First-principles data

At the DFT (LDA) level, Al<sub>2</sub>B<sub>3</sub>N<sub>2</sub>P<sub>3</sub> (Cm, no. 8) (-1.5% [010] uniaxial strain) shows a mean density of states in a window of roughly ±0.2 eV centred on E<sub>F</sub> of 0.135 states/eV per atom and a uniaxial stress σ (positive in tension) of -4.919 GPa. According to optB88-vdW, C15 ZrZn2 (Fd-3m) (remark: without LO-TO splitting) has a highest phonon wavenumber at q = 0 (without LO–TO splitting) of 313 cm⁻¹. According to DFT-PBEsol, Ga<sub>2</sub>InLuO<sub>6</sub> (Cm, no. 8) has a V/N of 12.1 Å³ per atom. At the DFT-PBEsol level, ZrTi9Ge6 (Amm2) (-1.6% biaxial strain in the (010) plane) shows a mean density of states in a window of roughly ±0.4 eV centred on E<sub>F</sub> of 0.687 states/eV per atom, an energy relative to the unstrained structure of 8.407 meV atom⁻¹ and an average in-plane normal stress (+ tensile, − compressive) of -4.657 GPa. At the rev-vdW-DF2 level, MoS<sub>4</sub>Zr (P2/m, no. 10) (at a pressure of 4 GPa) shows a unit-cell parameter a of 5.541 Å, a lattice constant b of 3.348 Å, a cell length c of 5.820 Å, a crystal density of 4.851 g/cm3, an average distance from each atom to its closest neighbor of 2.449 Å and a shortest Mo–neighbor distance in the first coordination shell of 2.435 Å. According to DFT (LDA), NbO<sub>8</sub>V<sub>3</sub> (C2/m, no. 12) has a magnetic moment of 0.32 μ_B/atom. According to rev-vdW-DF2, AlLi<sub>2</sub>Rh (F-43m, no. 216) has a mean density of states in a window of roughly ±0.2 eV centred on E<sub>F</sub> of 0.340 states/eV per atom and a Fermi-surface average of v<sub>F</sub> of 7.693 10⁵ m/s. According to vdW-DF-C09, CrMoS<sub>2</sub>Se<sub>2</sub> (P3m1, no. 156) (ε<sub>biax</sub> = +1.2% in the (0001) plane) has a calculated E<sub>g</sub> of 0.00 eV. At the PBE+D3(BJ) level, GeSe<sub>2</sub> (P-3m1, no. 164) shows a bulk modulus B of 37 GPa. According to DFT (LDA), PbVCO (P3m1) has a formation energy from the elements of -0.53 eV atom⁻¹. At the DFT-r2SCAN level, SiSn (Pmma) (remark: without LO-TO splitting) shows a highest phonon wavenumber at q = 0 (without LO–TO splitting) of 405 cm⁻¹. At the rigid-ion Morse (force field) level, cubic O<sub>3</sub>SrTi (Pm-3m, no. 221) (initialized in Pm-3m symmetry) shows a G<sub>VRH</sub> of 96.33 GPa, an aggregate Young's modulus Y (VRH) of 242.9 GPa, a C11 of 255.2 GPa, a C12 of 125.9 GPa, a C44 of 125.9 GPa and a polycrystalline Poisson's ratio ν (Hill average) of 0.261. Experiment gives it a shear modulus of 116.8 GPa, a Young's modulus of 267 GPa, a C11 of 319 GPa (cubic perovskite, 298 K), a C12 of 100.64 GPa (cubic, single crystal, 298 K), a C44 of 123 GPa (cubic, single crystal) and a Poisson's ratio of 0.23.